Computed values

1. Ca2Ru2O7 in I4_1/amd, Se replacing Ru (Se_Ru), 1 in every 8 substituted: BEEF-vdW N(E) within ~0.4 eV of EF 0.710 states/eV per atom